Simulation summary

When trigonal AgK2F3 (space group #164) is calculated with PET-MAD-S 1.6+D3(BJ) (machine-learned potential), the elastic stiffness c44 is 12.29 GPa, the Poisson's ratio (Hill) is 0.387, the vL (polycrystal) is 3.978 km s⁻¹, the S-wave velocity of the polycrystalline material is 1.707 km s⁻¹ and the Debye temperature (elastic) is 223.4 K.